With HSE06, we obtain for MgYAu2 intermetallic in Amm2 a wavenumber of the lowest-lying optical phonon at the Brillouin zone centre (negative if imaginary) of 59.27 cm-1.